Simulation summary

r2SCAN predicts that CaPtV2O8 [P-3m1] has a V_zz at the Ca nucleus of -5.11 ×10²¹ V/m², a (V_xx − V_yy)/V_zz at the Ca site of 0.00, a modulus of the calcium nuclear quadrupole coupling e²Qq/h of 5.04 MHz, a highest NQR transition frequency for Ca of 1.08 MHz, a V_zz at the V nucleus of 0.65 ×10²¹ V/m² and a (V_xx − V_yy)/V_zz at the V site of 0.00.
r2SCAN gives intermetallic Fe5Rh3 [Im-3m, #229] an average volume per atom of 13.1 Å³/atom.
r2SCAN predicts that Pu3CSb [Pm-3m, #221] has an imaginary part of the interband dielectric function at 0.5 eV of 23, an imaginary part of the interband dielectric function at 0.75 eV of 21, an imaginary part of the interband dielectric function at 1 eV of 17, an imaginary part of the interband dielectric function at 1.25 eV of 15, an imaginary part of the interband dielectric function at 1.5 eV of 16 and an imaginary part of the interband dielectric function at 2 eV of 16.
r²SCAN+rVV10 predicts that PbSe [Pm-3m] has an imaginary part of the interband dielectric function at 0.5 eV of 5.0, an imaginary part of the interband dielectric function at 0.75 eV of 1.4, an imaginary part of the interband dielectric function at 1 eV of 3.5, an imaginary part of the interband dielectric function at 1.25 eV of 4.9, an imaginary part of the interband dielectric function at 1.5 eV of 6.1 and an imaginary part of the interband dielectric function at 2 eV of 10.
r²SCAN shifted to the HSE06 gap predicts that K3AmF8 (potassium americium fluoride) [I4/mmm, #139] has a RI (long-wavelength limit) of 1.58, an electronic contribution to the dielectric constant of 2.51, an index of refraction at 589 nm of 1.63, a birefringence in the long-wavelength limit of 0.016, a refractive-index anisotropy at 589 nm of 0.029 and an energy at which direct absorption first reaches 1 per micrometre of 3.17 eV.
r2SCAN predicts that intermetallic In8Ga3 [C2/m, #12] has a distance between nearest gallium atoms of 2.61 Å and a shortest In–Ga bond length of 2.81 Å.
r²SCAN+rVV10 shifted to the HSE06 gap gives Ba2SiAs2 [P21/c, #14] a RI (long-wavelength limit) of 3.12, an electronic contribution to the dielectric constant of 9.73, an index of refraction at 589 nm of 3.44, a birefringence in the long-wavelength limit of 0.374, a refractive-index anisotropy at 589 nm of 1.536 and an energy at which direct absorption first reaches 1 per micrometre of 1.17 eV.
r²SCAN+rVV10 predicts that SeF [P1, #1] has a mean Bader basin volume V_Bader of Se of 22.7 Å^3 and a mean Bader basin volume V_Bader of F of 14.4 Å^3.
r²SCAN+rVV10 predicts that bismuth-IV has a Bi 6s orbital occupancy per atom of 1.9, an E_F-referenced center of mass of the occupied Bi 6s partial DOS of -10.88 eV, a Bi 6p orbital occupancy per atom of 3.0 and an E_F-referenced center of mass of the occupied Bi 6p partial DOS of -2.77 eV.
r2SCAN gives Cu2AuSnSe4 (copper gold tin selenide) [I-42m, #121] a bulk modulus B of 66 GPa.
r²SCAN+rVV10 gives C10H15NO2 [P-1, #2] a valence-band separation E_v1 − E_v2 of 0.14 eV.
r²SCAN+rVV10 gives K3NaZr2Te6 (potassium sodium zirconium telluride) [C2/m, #12] an elastic stiffness constant C11 of 55.1 GPa, an elastic stiffness constant C12 of 15.8 GPa, an elastic stiffness constant C13 of 17.5 GPa, an elastic stiffness constant C22 of 54.7 GPa, an elastic stiffness constant C23 of 18.2 GPa and an elastic stiffness constant C33 of 49.4 GPa.
r²SCAN+rVV10 predicts that GaGe2Sb [I-42d] has an elastic stiffness constant C11 of 97.8 GPa, an elastic stiffness constant C12 of 42.2 GPa, an elastic stiffness constant C13 of 40.5 GPa, an elastic stiffness constant C33 of 99.1 GPa, an elastic stiffness constant C44 of 50.0 GPa and an elastic stiffness constant C66 of 50.7 GPa.
r2SCAN gives BaPd2Si4 (barium palladium silicide) [I4/mmm, #139] a formation energy per atom of -0.46 eV per atom.
r²SCAN+rVV10 gives Y5BiSe5 (yttrium bismuth selenide) [C2/m, #12] an elastic stiffness constant C46 of -1.3 GPa.
r2SCAN predicts that D1a Ni4W has a lightness in the CIE L*a*b* color space of 83, a CIELAB red-green coordinate a* of -2, a CIELAB yellow-blue coordinate b* of -2 and a CIELAB chroma C* of 3.
r2SCAN predicts that HfCoNiSi2 (hafnium cobalt nickel silicide) [I-4m2, #119] has a magnetic moment per atom of 0.00 μB per atom.
r²SCAN+rVV10 gives C2H3KN4O4 [P21/c] a mean Bader basin volume V_Bader of K of 19.6 Å^3, a mean Bader basin volume V_Bader of C of 6.0 Å^3, a mean Bader basin volume V_Bader of O of 14.9 Å^3, a mean Bader basin volume V_Bader of N of 11.8 Å^3 and a mean Bader basin volume V_Bader of H of 3.2 Å^3.
r2SCAN predicts that α-PbO2-type SnO2 [Pbcn] has a DOS effective mass m_d* of the conduction band of 0.21 m_e, a conduction band effective density of states N_c at room temperature of 2.4e+18 cm^-3, an energy separation between the two lowest conduction bands of 4.73 eV, a m_h* of 4.2 m_e, a m_dh* of 9.7 m_e and an effective density of states at the valence band edge at room temperature of 7.5e+20 cm^-3.
r2SCAN predicts that V5GaAl2 [I4/mmm] has a V 3d orbital occupancy per atom of 4.0, an E_F-referenced center of mass of the occupied V 3d partial DOS of -1.60 eV, a Ga 4s orbital occupancy per atom of 1.2, an E_F-referenced center of mass of the occupied Ga 4s partial DOS of -7.31 eV, a Ga 4p orbital occupancy per atom of 2.7 and an E_F-referenced center of mass of the occupied Ga 4p partial DOS of -2.98 eV.
r2SCAN predicts that intermetallic Ti5AuAl2 [I4/mmm, #139] has an unscreened plasma frequency of 2.79 eV, a square root of the mean-square Fermi velocity of 2.77 ×10⁵ m/s, a resistivity–mean free path product (ρλ) of 18.9 ×10⁻¹⁶ Ω m², a minimum plasma frequency of 1.28 eV, a maximum plasma frequency of 3.30 eV and a ρλ product along the best axis of 13.8 ×10⁻¹⁶ Ω m².
r²SCAN+U shifted to the HSE06 gap predicts that CoPa2MoO8 (cobalt protactinium molybdenum oxide) [I-4, #82] has a RI at 589 nm (polarization ⊥ c) of 2.50 and a refractive index n in the crystallographic c direction at λ = 589 nm of 2.53.
r²SCAN+rVV10 gives Na2ScInBr6 (sodium scandium indium bromide) [R3, #146] a DOS effective mass m_d* of the conduction band of 7.5 m_e, a conduction band effective density of states N_c at room temperature of 5.1e+20 cm^-3, an energy separation between the two lowest conduction bands of 0.02 eV, a m_h* of 3.1 m_e, a m_dh* of 3.8 m_e and an effective density of states at the valence band edge at room temperature of 1.9e+20 cm^-3.
r2SCAN predicts that Pd4La2SbAs3 [P-4m2, #115] has a mean Bader basin volume V_Bader of La of 22.2 Å^3, a mean Bader basin volume V_Bader of Pd of 19.4 Å^3, a mean Bader basin volume V_Bader of Sb of 22.4 Å^3 and a mean Bader basin volume V_Bader of As of 20.3 Å^3.